Computed values

crystal	space group	system	theory	result
ordered Ta₀.₂₅Nb₀.₇₅Ni₂	P3m1	(101̄0)-plane biaxial strain: +1%, cell clamped out of plane	PET-OMAD-S (machine-learned potential)	energy relative to the unstrained structure 3.534 meV per atom; average in-plane stress (tensile positive) 4.422 GPa
ordered Ge₀.₇₅Sn₀.₂₅Se₀.₅Te₀.₅	P4mm	-1.6% [110] uniaxial strain	PET-OMat-S (machine-learned potential)	energy relative to the unstrained structure 2.855 meV per atom; uniaxial tensile stress (negative in compression) -2.111 GPa
Mo₄WAl	C2/m	under biaxial strain of -1% in the (001) plane	EAM (force field)	energy relative to the unstrained structure 3.814 meV per atom; average in-plane stress (tensile positive) -3.850 GPa
SnTaO₃	C2	under biaxial strain of +0.8% in the (100) plane	DFT-PBEsol	energy relative to the unstrained structure 0.285 meV per atom; average in-plane stress (tensile positive) 0.628 GPa